Simulation summary

Crystal & Space group & System & Method & Remark & Result & experiment \\
\hline
AgTlGeF$_6$ & P312, trigonal & (0001)-plane biaxial strain: -4.5%, cell clamped out of plane & SevenNet-0 (machine-learned potential) & - & ΔE vs. the undeformed cell 18.90 meV atom⁻¹; half-trace of the in-plane stress tensor (compression negative) -3.878 GPa & - \\
ordered Sn$_{0.5}$Ge$_{0.25}$Si$_{0.25}$ & P$\bar{4}$m2, tetragonal & - & GGA-PBEsol & - & heat of formation 0.09 eV/atom & - \\
Ti3Mn2Fe & P4/mmm & +3% biaxial strain in the (001) plane & PBEsol+DMFT & - & max. long-lived d moment (PM state) 0.526 μB; maximum short-time (τ = 0) d-shell moment 1.990 μB; quasiparticle mass enhancement 1/Z 1.473 & - \\
Ag$_2$CuSnS$_4$ & I$\bar{4}$, tetragonal & - & HSE12s & - & volume 22.5 Å³/atom & - \\
SrWF$_6$ & P312, trigonal & - & r²SCAN & without LO-TO splitting & highest phonon wavenumber at q = 0 (without LO–TO splitting) 629 cm^-1 & - \\
La$_2$CoCuC & P4/mmm, tetragonal & - & HISS & - & volume 20.2 Å³/atom & - \\
1T-SiTe$_2$ & - & ε_[11$\bar{2}$0] = -2%, uniaxial & r2SCAN+D3(BJ) & - & frequency of the lowest Γ-point optical mode (negative values denote imaginary frequencies) 82.82 cm^-1 & - \\
Ba5SrS2Se4 & C2/m & - & DFT-LDA & doubtful: it includes the strain energy of another functional's geometry & heat of formation -2.13 eV/atom & - \\
La$_4$SnSe$_3$ & I4/mmm, tetragonal & - & DFT-LDA & doubtful: it includes the strain energy of another functional's geometry & heat of formation -1.70 eV/atom & - \\
antiperovskite Ca$_3$SnO & Pm$\bar{3}$m, cubic & +1.5% equibiaxial strain in (110) & r2SCAN0 & - & calculated direct band gap 1.207 eV; ΔE vs. the undeformed cell 4.633 meV atom⁻¹; half-trace of the in-plane stress tensor (compression negative) 2.164 GPa & - \\
Heusler MnCo$_2$Si & Fm$\bar{3}$m, cubic & +1.5% equibiaxial strain in (110) & r²SCAN & - & net magnetic moment μ 1.25 Bohr magnetons per atom & unstrained MnCo2Si (L2_1 Heusler, Fm-3m): saturation moment per atom = 1.23 μB \\
CaAlAsO & P6$_3$mc, hexagonal & - & SOGGA11 & - & heat of formation -1.77 eV/atom & - \\
Mn$_5$Ru & Cmmm, orthorhombic & - & GGA-PBEsol & doubtful; without LO-TO splitting & highest phonon wavenumber at q = 0 (without LO–TO splitting) 272 cm^-1 & - \\
AsCl$_2$Br & P1, triclinic & at p = 4 GPa & HLE17 & - & calculated direct band gap 2.473 eV & - \\
BaAu$_3$Si & I4mm, tetragonal & - & r²SCAN & - & cell length a 4.713 Å; lattice parameter c 10.19 Å; ρ 11.10 g cm⁻³; mean nearest-neighbor separation 2.667 Å; shortest distance between gold and a neighbouring atom 2.465 Å & - \\
H2Pb2Se2BrCl & Cm & - & rVV10 & doubtful: the cell and its end members may not have kept one structure & enthalpy of mixing ΔH$_{mix}$ from the C2/m end members HPbSeBr and HPbSeCl 0.006 meV atom⁻¹ & - \\